First-principles data

Q: What does LAK ΔSCF on r²SCAN geometries give for an O atom (neighbours Zn at 2.00 Å (which has 4 O), Zn at 2.00 Å (4 O), Ga at 2.09 Å (5 O), In at 2.16 Å (6 O)) in amorphous phase of In-Ga-Zn-O with 3:1:2 cation stoichiometry (pristine structure from quench run 1) (remark: not checked against measurements; a learned potential made the glass)?
A: The O 1s core-level shift (CLS) from the mean O binding energy in the pristine film is -0.19 eV.

Q: What does r²SCAN ΔSCF on HSE06 geometries give for an O atom (bonded to 2 Si at 1.59 Å with an angle of 163°; 3.6 Å from the defect's centre; 3.9 Å into the amorphous SiO2 from the interface) at an O vacancy (charge 0; 2.5 Å into the amorphous SiO2 from the interface) in a stack of structural model 2 of SiO2 on (001)-oriented Si (remark: atoms' shifts narrowly missed their lab check; one small model of the interface)?
A: The EB(O 1s, with defect) − EB(O 1s, same atom without defect) is -0.10 eV.

Q: What does HSE06 ΔSCF on r²SCAN geometries give for an O atom (of a hydroxyl; neighbours Zn at 2.12 Å (which has 4 O), Zn at 2.18 Å (4 O), In at 2.22 Å (5 O); H at 0.972 Å; 0.97 Å from the defect) at interstitial H (charge +1; as a hydroxyl; nearest metals Zn at 2.5 Å, Zn at 2.6 Å, In at 2.7 Å, In at 3.0 Å and Zn at 3.3 Å) in amorphous phase of In-Ga-Zn-O with 5:1:6 cation stoichiometry (remark: a learned potential made the glass; without the cell's charged background, about 0.2 eV higher per unit of positive charge)?
A: The O 1s core-level shift (CLS) from the mean O binding energy in the pristine film is 2.05 eV.

Q: What does RPBE ΔSCF on r²SCAN+rVV10 geometries give for an O atom (in CH3O3S; bonded to S, and to Mo of the surface) of reacted MeSO3H (split into CH3O3S (on Mo) and H (on O)) on Mo(110) surface with a 1/2 ML (2×1) oxygen overlayer in threefold sites (surface coverage 0.89 nm⁻²) (remark: not checked against measurements; other products may be lower)?
A: The core-level O 1s binding-energy shift (relative to O bonded to S in gaseous MeSO3H, after adding the adsorbate-free surface's work function) is -1.02 eV.